DFT results

Crystal; Symmetry; System; Method; Remark; Maximum zone-center phonon frequency (no LO-TO splitting) [1/cm]
NaMgAsO4; #82; 10 GPa; DFT-r2SCAN; without LO-TO splitting; 883
CsCd4P2As; P4/mmm; on the lattice of CsMg4P2As; DFT-r2SCAN; without LO-TO splitting; 267
Hg3Zn3Se5Te; #156; -; DFT-PBEsol; without LO-TO splitting; 224
YCo3B2; #191; 20 GPa; DFT-HSE06; without LO-TO splitting; 681
Pd5IrAg2; #10; -; DFT-PBEsol; without LO-TO splitting; 233
HfPtCu2; #123; -; DFT-HSE06; without LO-TO splitting; 176
Zn2SeTe; #156; 0.5 GPa; DFT-r2SCAN; without LO-TO splitting; 234
In4GaP5; I-4; -; MACE-MPA-0 (machine-learned potential); without LO-TO splitting; 326
LuAgO; P4/nmm; -; HISS; without LO-TO splitting; 578
rock-salt ZrN; Fm-3m; -; DFT-HSE06; without LO-TO splitting; 506
CaPbSeO6; #149; -; DFT-HSE06; without LO-TO splitting; 699
In2Ga2AlAs5; I-4m2; +1.6% biaxial strain in the (001) plane, other dimensions held; DFT-HSE06; without LO-TO splitting; 357